Computed values

[PET-MAD-S 1.6 (machine-learned potential)] Al1 B2 Ga1 N4 (P1), P1 order with 54% unlike pairs: energy relative to the Cm ordering with 54% unlike pairs = -56.25 meV/atom
[LDA] Al2 As3 Ga1 In1 Sb1 (P1), P1 order with 54% unlike pairs (remark: doubtful: it includes the strain energy of another functional's geometry): energy relative to the Cm ordering with 54% unlike pairs = -5.214 meV/atom